Simulation summary

Within DFT-PBEsol, a cobalt atom occupying a silicon lattice site in TiSi (Pnma) (remark: not checked against measurements; it's magnetic in only some functionals) is found to have a ΔE_f relative to the most stable Co site (Ti-rich limit set by E_f = 0 for a native defect) of 0.00 eV, a ΔE_f relative to the most stable Co site (Si-rich limit set by E_f = 0 for a native defect) of 2.73 eV and a ΔE_f relative to the most stable Co site (midpoint chemical potentials) of 0.00 eV.
Within DFT-r2SCAN, a cobalt atom occupying a copper lattice site in CuAl (C2/m) (Cu 2a site, β = 125°) (remark: not checked against measurements) is found to have a ΔE_f relative to the most stable Co site (Cu-rich limit set by E_f = 0 for a native defect) of 0.29 eV, a ΔE_f relative to the most stable Co site (Al-rich limit set by E_f = 0 for a native defect) of 0.29 eV and a ΔE_f relative to the most stable Co site (midpoint chemical potentials) of 0.29 eV.
Within DFT-r2SCAN, a cobalt atom occupying an aluminum lattice site in Al₃Zr (I4/mmm) (Al on 4c sites, Al3Zr prototype (D0_23)) (remark: not checked against measurements) is found to have a ΔE_f relative to the most stable Co site (Al-rich limit set by E_f = 0 for a native defect) of 0.83 eV, a ΔE_f relative to the most stable Co site (Zr-rich limit set by E_f = 0 for a native defect) of 0.00 eV and a ΔE_f relative to the most stable Co site (midpoint chemical potentials) of 0.00 eV.
Within RPBE, a cobalt atom occupying a titanium lattice site in TiSi₂ (Fddd) (a < b < c) (remark: not checked against measurements) is found to have a ΔE_f relative to the most stable Co site (Ti-rich limit set by E_f = 0 for a native defect) of 1.14 eV, a ΔE_f relative to the most stable Co site (Si-rich limit set by E_f = 0 for a native defect) of 0.00 eV and a ΔE_f relative to the most stable Co site (midpoint chemical potentials) of 0.00 eV.
A cobalt atom occupying a nickel lattice site in Ni₂Si (Pnma) (Wyckoff 4c site of Ni, shortest interatomic distance 2.32 Å (to Si)) was studied in DFT-PBEsol (remark: not checked against measurements), where its ΔE_f relative to the most stable Co site (Ni-rich limit set by E_f = 0 for a native defect) equals 0.07 eV, its ΔE_f relative to the most stable Co site (Si-rich limit set by E_f = 0 for a native defect) equals 0.07 eV and its ΔE_f relative to the most stable Co site (midpoint chemical potentials) equals 0.07 eV.